an isolated pair of neutral Na and Y atoms, lowest electronic state found, head-on collision, by centre-of-mass energy by scalar-relativistic MP2 (remark: not checked against measurements) -> minimum internuclear distance at a collision energy of 1 eV 2.555 Å, minimum internuclear distance at a collision energy of 3 eV 2.034 Å, minimum internuclear distance at a collision energy of 10 eV 1.614 Å, minimum internuclear distance at a collision energy of 30 eV 1.291 Å, minimum internuclear distance at a collision energy of 100 eV 0.951 Å, minimum internuclear distance at a collision energy of 300 eV 0.700 Å